DFT results

With DFT (PBEsol), we obtain for the (021) La3Ni3Zn surface (Cmcm, no. 63) (without spin polarization) a surface energy σ of 0.98 J/m^2.
Calculations on CsGeS5Ta (P-1, no. 2) with G0W0 with spin-orbit coupling yield a calculated energy band gap of 2.26 eV. As measured, CsGeS5Ta (triclinic) has a band gap of 1.99 eV.
With r2SCANh, we obtain for Ga26SbN27 (Fm-3m) a magnetic moment per atom of 0.00 Bohr magnetons per atom.
Calculations on CuIn5S4Se4 (F-43m, no. 216) with r2SCAN meta-GGA yield a volume per atom of 23.9 Å³ per atom.
Calculations on a neutral Zn vacancy in Ca2HgZnTe4 (I-42m) (Zn-rich) with r2SCAN meta-GGA yield a formation energy of 2.45 eV.
With RPBE, we obtain for the (10-14) C2HfTa surface (R-3m, no. 166) (remark: on (10−14), O next to Hf, H to C) a DFT-RPBE energy of side-by-side H2O dissociation products of -0.62 eV.
Calculations on BaIn2Sb4 (Pnma, no. 62) with r2SCAN+rVV10 yield a volumetric mass density of 6.20 g/cm3, an energy relative to the most stable decomposition products of 3 meV atom⁻¹ and an atomisation energy per atom of 3.15 eV per atom. Measurements on it find a density of 6.327 g/cm³ (orthorhombic, calculated from lattice parameters).
Calculations on Zn15PtO12S4 (Cm) with r2SCAN meta-GGA yield a magnetic moment per atom of 0.00 Bohr magnetons per atom.
Calculations on the (102) Al4Ru surface (P-42_1c, no. 114) with r2SCAN meta-GGA yield a surface energy σ of 1.48 J/m^2.
With r2SCAN meta-GGA, we obtain for the (10-10) surface of Zr7Pt3 (P63mc) (remark: on (10−10), with the saddle 0.96 eV below the gas) a r²SCAN barrier height E_b for dissociative chemisorption of gaseous H2S of 0.00 eV.
With r2SCAN+rVV10, we obtain for the (210) Al31Bi16IrSb16 surface (C2, no. 5) a surface energy σ of 0.66 J/m^2.
With r2SCAN meta-GGA, we obtain for the (100) surface of Zr5TaSi4 (P4/m) a surface energy σ of 2.13 J/m^2.